Task: estimate the r²SCAN result for half-Heusler TiCoSb (F-43m) (+1.6% biaxial strain in the (001) plane).
Answer: energy relative to the unstrained cell 8.211 meV/atom and mean in-plane stress, positive in tension 4.869 GPa